Simulation summary

compound, case, method, remark, result
the gas-phase ligand exchange SiH(CH3)2(N(CH3)2) + BH3 → SiH2(CH3)(N(CH3)2) + BH2CH3, -, transition-state theory with Eckart tunneling on r2SCAN-D4//ωB97X-D3(BJ), not checked against measurements; the pair may be trapped as a complex, log₁₀ of the second-order rate constant (cm³ molecule⁻¹ s⁻¹) in the infinite-pressure limit at 100 °C -18.2; log₁₀ of the second-order rate constant (cm³ molecule⁻¹ s⁻¹) in the infinite-pressure limit at 200 °C -17.4; log₁₀ of the second-order rate constant (cm³ molecule⁻¹ s⁻¹) in the infinite-pressure limit at 300 °C -16.9; log₁₀ of the second-order rate constant (cm³ molecule⁻¹ s⁻¹) in the infinite-pressure limit at 400 °C -16.4
gas-phase insertion pathway from SiH2I2 + SiHCl to SiH2ISiHClI, -, transition-state theory with Eckart tunneling on ωB97M-V//ωB97X-D3(BJ), "this method missed its lab check on rates; overstated, as the saddle lies below the reactants; may be far slower at low pressure", log₁₀ of the second-order rate constant (cm³ molecule⁻¹ s⁻¹) in the infinite-pressure limit at 100 °C -14.0; log₁₀ of the second-order rate constant (cm³ molecule⁻¹ s⁻¹) in the infinite-pressure limit at 200 °C -14.1; log₁₀ of the second-order rate constant (cm³ molecule⁻¹ s⁻¹) in the infinite-pressure limit at 300 °C -14.1; log₁₀ of the second-order rate constant (cm³ molecule⁻¹ s⁻¹) in the infinite-pressure limit at 400 °C -14.1
the gas-phase oxidative addition RhH(CO)3 + Cl2 → RhHCl2(CO)3, -, transition-state theory with Eckart tunneling on r2SCAN-D4//ωB97X-D3(BJ), the same calculation in ωB97M-V missed its lab check on rates; spin-contaminated; may be far slower at low pressure, log₁₀ of the second-order rate constant (cm³ molecule⁻¹ s⁻¹) in the infinite-pressure limit at 100 °C -17.7; log₁₀ of the second-order rate constant (cm³ molecule⁻¹ s⁻¹) in the infinite-pressure limit at 200 °C -17.0; log₁₀ of the second-order rate constant (cm³ molecule⁻¹ s⁻¹) in the infinite-pressure limit at 300 °C -16.4; log₁₀ of the second-order rate constant (cm³ molecule⁻¹ s⁻¹) in the infinite-pressure limit at 400 °C -16.0
gas-phase [Cu(iPr-amd)] + NH2 ⟶ [Cu(CH3CH(CH3)NC(CH3)NC(CH3)CH3)] + NH3, "iPr-amd: N,N'-diisopropylacetamidinate", transition-state theory with Eckart tunneling on r2SCAN-D4//ωB97X-D3(BJ), "not checked against measurements; in ωB97M-V at 300 °C it's limited by collisions, so only an upper bound; overstated, as the saddle lies below the reactants", log₁₀ of the second-order rate constant (cm³ molecule⁻¹ s⁻¹) in the infinite-pressure limit at 100 °C -9.2; log₁₀ of the second-order rate constant (cm³ molecule⁻¹ s⁻¹) in the infinite-pressure limit at 200 °C -9.2; log₁₀ of the second-order rate constant (cm³ molecule⁻¹ s⁻¹) in the infinite-pressure limit at 300 °C -9.1; log₁₀ of the second-order rate constant (cm³ molecule⁻¹ s⁻¹) in the infinite-pressure limit at 400 °C -9.1
protolytic cleavage of a ligand from AlCl3 by CH3C(O)OH yielding Al(CH3C(O)O)Cl2 and HCl in the gas phase, -, transition-state theory with Eckart tunneling on PBE0-D3(BJ)//ωB97X-D3(BJ), "the same calculation in ωB97M-V missed its lab check on rates; overstated, as the saddle lies below the reactants", log₁₀ of the second-order rate constant (cm³ molecule⁻¹ s⁻¹) in the infinite-pressure limit at 100 °C -10.1; log₁₀ of the second-order rate constant (cm³ molecule⁻¹ s⁻¹) in the infinite-pressure limit at 200 °C -10.9; log₁₀ of the second-order rate constant (cm³ molecule⁻¹ s⁻¹) in the infinite-pressure limit at 300 °C -11.4; log₁₀ of the second-order rate constant (cm³ molecule⁻¹ s⁻¹) in the infinite-pressure limit at 400 °C -11.7
gas-phase protolysis Cu(dmap)2 + (CH3)2NNH2 → Cu(CH3N(CH3)NH)(dmap) + Hdmap, "Hdmap: 1-dimethylamino-2-propanol, dmap: 1-dimethylamino-2-propoxide", transition-state theory with Eckart tunneling on PBE0-D3(BJ)//ωB97X-D3(BJ), the same calculation in ωB97M-V missed its lab check on rates, log₁₀ of the second-order rate constant (cm³ molecule⁻¹ s⁻¹) in the infinite-pressure limit at 100 °C -19.1; log₁₀ of the second-order rate constant (cm³ molecule⁻¹ s⁻¹) in the infinite-pressure limit at 200 °C -18.1; log₁₀ of the second-order rate constant (cm³ molecule⁻¹ s⁻¹) in the infinite-pressure limit at 300 °C -17.7; log₁₀ of the second-order rate constant (cm³ molecule⁻¹ s⁻¹) in the infinite-pressure limit at 400 °C -17.5
the gas-phase abstraction VCl4 + H → VCl3 + HCl, -, transition-state theory with Eckart tunneling on r2SCAN-D4//ωB97X-D3(BJ), not checked against measurements, log₁₀ of the second-order rate constant (cm³ molecule⁻¹ s⁻¹) in the infinite-pressure limit at 200 °C -8.9; log₁₀ of the second-order rate constant (cm³ molecule⁻¹ s⁻¹) in the infinite-pressure limit at 400 °C -9.0
gas-phase reaction SiBr2I2 + HI → SiBrI3 + HBr, -, transition-state theory with Eckart tunneling on PW6B95-D3(BJ)//ωB97X-D3(BJ), the same calculation in ωB97M-V missed its lab check on rates, log₁₀ of the second-order rate constant (cm³ molecule⁻¹ s⁻¹) in the infinite-pressure limit at 100 °C -35.9; log₁₀ of the second-order rate constant (cm³ molecule⁻¹ s⁻¹) in the infinite-pressure limit at 200 °C -31.2; log₁₀ of the second-order rate constant (cm³ molecule⁻¹ s⁻¹) in the infinite-pressure limit at 300 °C -28.1; log₁₀ of the second-order rate constant (cm³ molecule⁻¹ s⁻¹) in the infinite-pressure limit at 400 °C -25.8
the gas-phase protolysis MoOF4 + (CH3)2NNH2 → MoO(CH3N(CH3)NH)F3 + HF, -, transition-state theory with Eckart tunneling on PBE0-D3(BJ)//ωB97X-D3(BJ), "the same calculation in ωB97M-V missed its lab check on rates; overstated, as the saddle lies below the reactants", log₁₀ of the second-order rate constant (cm³ molecule⁻¹ s⁻¹) in the infinite-pressure limit at 100 °C -12.1; log₁₀ of the second-order rate constant (cm³ molecule⁻¹ s⁻¹) in the infinite-pressure limit at 200 °C -12.8; log₁₀ of the second-order rate constant (cm³ molecule⁻¹ s⁻¹) in the infinite-pressure limit at 300 °C -13.3; log₁₀ of the second-order rate constant (cm³ molecule⁻¹ s⁻¹) in the infinite-pressure limit at 400 °C -13.5